DFT results

At the r2SCAN level, Ba3PdPt in C2/m shows a formation energy from the elements of -0.6 eV per atom. According to r2SCAN, V₃W₆Mo₂ in C2/m, monoclinic has a formation energy from the elements of -0.1 eV per atom. According to r2SCAN, Ta2Co2GaSb in I-42d has a formation energy from the elements of -0.3 eV per atom. According to r2SCAN, Pd4Cu7Au in P-3m1 has a formation energy from the elements of -0.1 eV per atom. According to r²SCAN+U, AgNiTc₂O₈ in C2/m, monoclinic has a formation energy from the elements of -1.4 eV per atom. At the r2SCAN level, Ca₃Pd₂Sn₃ in C2/m, monoclinic shows a formation energy from the elements of -0.7 eV per atom. According to r2SCAN, MnFePt14 in Amm2 has a formation energy from the elements of -0.1 eV per atom. According to r2SCAN, La₂Rh in Cmcm, orthorhombic has a formation energy from the elements of -0.6 eV per atom. According to r2SCAN, Y₄P₃Te in P6₃/mmc, hexagonal has a formation energy from the elements of -1.9 eV per atom. According to r²SCAN+U, MnVF6 in P-1 has a formation energy from the elements of -3.0 eV per atom. At the r2SCAN level, Sc₂VC₂ in C2/c, monoclinic shows a formation energy from the elements of -0.6 eV per atom. According to r2SCAN, TiNiPdZn in I-4m2, tetragonal has a formation energy from the elements of -0.5 eV per atom. At the r²SCAN+rVV10 level, K₂TbYSe₄ in P2/m, monoclinic shows a formation energy from the elements of -2.1 eV per atom. At the r²SCAN+rVV10 level, Rb₂NaAgSe₂ in Ibam, orthorhombic shows a formation energy from the elements of -1.0 eV per atom. At the r²SCAN+rVV10 level, KGa₂PaBr₈ in P2/m, monoclinic shows a formation energy from the elements of -1.3 eV per atom. At the r²SCAN+U+rVV10 level, CuMnCl6 in C2/m shows a formation energy from the elements of -0.8 eV per atom. According to r2SCAN, TiW in Pmmn has a formation energy from the elements of 0.0 eV per atom. At the r2SCAN level, Ti₂Pt₃Ga in P2/m, monoclinic shows a formation energy from the elements of -0.9 eV per atom. According to r2SCAN, Ga8Ge in Fmmm has a formation energy from the elements of 0.1 eV per atom. At the r²SCAN+rVV10 level, Ag₃TaSe₄ in P-43m, cubic shows a formation energy from the elements of -0.4 eV per atom. According to r2SCAN, Ca₂Pd₆BSb in R-3m, rhombohedral has a formation energy from the elements of -0.6 eV per atom. According to r²SCAN+rVV10, C₁₀H₆Cl₂O₂ in P2₁2₁2₁, orthorhombic has a formation energy from the elements of -0.2 eV per atom. At the r²SCAN+rVV10 level, C₃H₆K₂N₁₀O₄ in P-1, triclinic shows a formation energy from the elements of -0.4 eV per atom. At the r2SCAN level, BaPtSnGe2 in I4mm shows a formation energy from the elements of -0.7 eV per atom. At the r2SCAN level, MgPt₄CuGa₂ in R-3m, rhombohedral shows a formation energy from the elements of -0.6 eV per atom. According to r2SCAN, Fe₂Pd₃Cu₃ in Immm, orthorhombic has a formation energy from the elements of -0.1 eV per atom. At the r2SCAN level, Na2Al2As3 in P21/c shows a formation energy from the elements of -0.6 eV per atom. According to r2SCAN, CaPtAl₅ in P4/mmm, tetragonal has a formation energy from the elements of -0.5 eV per atom. According to r²SCAN+U, NaMgTiCl₆ in C2/c, monoclinic has a formation energy from the elements of -2.0 eV per atom. At the r²SCAN+rVV10 level, C₁₈H₁₂MnNO₇ in P-1, triclinic shows a formation energy from the elements of -0.3 eV per atom. At the r²SCAN+U level, LiScPu₂O₈ in Cmmm, orthorhombic shows a formation energy from the elements of -2.8 eV per atom. According to r²SCAN+U, Cs₂Li₂NiF₆ in C2/m, monoclinic has a formation energy from the elements of -2.8 eV per atom.